DFT results

Compound; Symmetry; Theory; Result
Ca3CuNi4(SO4)8; No. 2; r2SCAN+U; "crystallographic density D_x 3.46 g/cm3; formation energy with respect to competing phases 29 meV/atom"
tsumoite (BiTe); -; r2SCAN+rVV10; magnetic moment per atom 0.00 Bohr magnetons per atom